compound; space group; system; functional; remark; result
a-InZnO (In:Zn = 2:1); -; "O atom (bonded to 4 In; 3.33 Å from the defect) at interstitial H (charge +1; as a hydroxyl; nearest metals Zn at 2.4 Å, In at 2.6 Å, In at 2.8 Å, In at 2.9 Å and In at 3.0 Å)"; r²SCAN; "not checked against measurements; a learned potential made the glass; the structure isn't a minimum in HSE06; without the cell's charged background, about 0.2 eV higher per unit of positive charge; with the core hole its sign may differ"; "O 1s XPS binding energy shift (initial-state approximation) referenced to the mean of all O sites in the defect-free film 0.45 eV; change in the atom's initial-state O 1s binding energy on introducing the defect 0.04 eV"
amorphous In-Ga-Zn oxide (In:Ga:Zn = 3:1:1); -; "In atom (with a share of the trapped electrons; neighbours O at 2.14, 2.18, 2.22 and 2.23 Å; nearest metal Ga at 2.60 Å; 2.26 Å from the defect) at an O vacancy holding one H (charge -1; as H on metal; the missing O was bonded to 3 In and 1 Zn; nearest metals In at 2.0 Å, Zn at 2.2 Å, In at 2.3 Å, In at 2.3 Å and Ga at 3.0 Å)"; r2SCAN ΔSCF; "not checked against measurements; a learned potential made the glass; it may ionize in a larger cell; metals trap two of the electrons, and in HSE06 such forms are almost never as stable as charge +1; includes a lasting rearrangement of the glass; without the cell's charged background, about 0.2 eV higher per unit of positive charge"; In 3d chemical shift in binding energy, referenced to the average of all In sites in the defect-free film -0.66 eV
amorphous multicomponent oxide with In, Ga and Zn cations in a mole ratio of 1:1:4; -; O atom (bonded to 2 In and 2 Zn at 1.99 to 2.19 Å), defect-free, quenched sample 5; LAK on r2SCAN geometries; "such values missed their lab check; a learned potential made the glass"; ¹⁷O NMR quadrupolar coupling parameter C_Q 3.14 MHz
HfZrO4; Pc, no. 7; Sc_Hf-V_O, polar orthorhombic phase, Hf and Zr in alternate (001) planes, charge +2, spin 1/2, on the O site with 2 Hf and 1 Zr at a mean 2.11 Å, about C1 symmetry, nucleus: O with 1 Hf at 2.09 Å and 2 Zr at 2.10 to 2.16 Å, 2.6 Å from the atom with the most spin; HSE06; -; Np↑ − Np↓ in the atom's PAW sphere 0.030 electrons